Simulation summary

## a-In-Ga-O (cation ratio In:Ga = 1:5), Ga atom (neighbours O at 1.86, 1.89, 1.92 and 2.04 Å; H at 1.82 Å; nearest metal Ga at 3.05 Å; 1.82 Å from the defect) at an O vacancy holding one H (charge -1; as H on metal; the missing O was bonded to 3 Ga; nearest metals Ga at 1.9 Å, Ga at 2.1 Å, Ga at 2.2 Å, Ga at 3.2 Å and Ga at 3.3 Å)
r²SCAN results
remark: such values missed their lab check; a learned potential made the glass; metals trap two of the electrons, and in HSE06 such forms are almost never as stable as charge +1
quadrupole coupling C_Q of ⁷¹Ga: -17.0 MHz
field-gradient asymmetry η: 0.73

## HfO2(-111) (monoclinic, hydroxylated, 2.3 terminal OH + 2.3 bridging OH + 2.3 H2O per nm²), C atom (in C4F5; bonded to C and F, and to O of the surface) of reacted hexafluorobutadiene (split into F (on Hf) and C4F5 (on O)), coverage 0.76 per nm²
r²SCAN on r²SCAN+rVV10 geometries results
remark: other products may be lower
Bader charge of C (ground state): 1.18 e
Bader charge of C (with the core hole, counting its charge): 0.15 e
adsorbate's gain of Bader electrons with the core hole (which overstates the charge transfer): 0.76

## amorphous InGaZnO4 with 6.9 OH/nm², band of the bend of OH bonded to In and Zr (the 2nd highest in wavenumber of 3 such; one mode per cell) at the reacting site after the step O-ZrCl3* + H2O → O-ZrCl2(OH)* + HCl (earlier: ZrCl4 binds at O-H and loses Cl as HCl), 1.2 nm² cell
GGA-PBEsol results
remark: not checked against measurements; one small patch, and a learned potential made the glass; other bonds also changed, which the equation doesn't show; the product may have lower forms; rough, from few k-points
infrared intensity (per cell, summed over both in-plane directions): 14 km/mol

## cubic RuAl (Pm-3m, no. 221), potassium diffusion via vacancies, on Ru's site, paired with a vacancy of Ru
optB86b-vdW on r²SCAN geometries results
remark: not checked against measurements; an upper bound; activation energies built on it missed their lab check
migration barrier (in all three dimensions): 2.38 eV
top of the highest hop in which the guest moves (above the lowest guest-vacancy pair): 0.46 eV

## SiH3CH3* dissociation into CH3* and SiH3* on the Co/Si-terminated CoSi2(110) surface
harmonic transition-state theory on r²SCAN+rVV10//rev-vdW-DF2 results
remark: the same calculation in rev-vdW-DF2 missed its lab check on barriers; it probably has a faster way to split; only an estimate, as no saddle converged
log10 of the forward rate constant in s⁻¹ (200 °C): 4.8
log10 of the forward rate constant in s⁻¹ (300 °C): 5.8
log10 of the forward rate constant in s⁻¹ (400 °C): 6.5
log10 of the backward rate constant in s⁻¹ (300 °C, per site at unit coverages): -0.9
log10 of the reaction probability per collision from the gas (300 °C): -5.9

## amorphous In-Ga-Zn oxide (In:Ga:Zn = 10:1:1), O atom (bonded to 3 In; 2.66 Å from the defect) at an O vacancy with one H 3.6 Å away (charge -1; as H on metal; the missing O was bonded to 3 In and 1 Zn; the metals nearest to the vacant site are In at 1.7 Å, In at 2.0 Å, In at 2.3 Å, In at 3.5 Å and In at 3.9 Å)
r²SCAN results
remark: not checked against measurements; a learned potential made the glass; it may ionize in a larger cell; metals trap two of the electrons, and in HSE06 such forms are almost never as stable as charge +1; without the cell's charged background, about 0.2 eV higher per unit of positive charge; with the core hole its sign may differ
initial-state O 1s binding-energy shift (relative to its element's mean in the defect-free film): -0.12 eV
initial-state O 1s binding-energy shift (relative to the same atom without the defect): -0.13 eV

## orthorhombic NiSi (Pnma, no. 62), rhodium diffusion via vacancies, starting from Rh on Si's site and a vacancy of Si, whose lowest pair has Rh moved to Ni's site, axes b < a < c
optB86b-vdW on r²SCAN geometries results
remark: not checked against measurements; an upper bound; activation energies built on it missed their lab check
migration barrier (along [010]): 1.17 eV
upper bound on the migration barrier (in all three dimensions): 1.62 eV
top of the highest hop in which the guest moves (above the lowest guest-vacancy pair): 1.01 eV

## V_O + S near the interface of a-Al2O3 on a-SiO2, 0.6 Å into the amorphous Al2O3 from interface 1
HISS results
remark: one site in one model; not checked against measurements
binding energy (positive if bound) relative to a free S atom (charge +1 before and after): 3.29 eV
binding energy (positive if bound) relative to a free S atom (charge 0 before and after): 4.22 eV
binding energy (positive if bound) relative to a free S atom (Fermi level at the CBM of amorphous Al2O3): 4.22 eV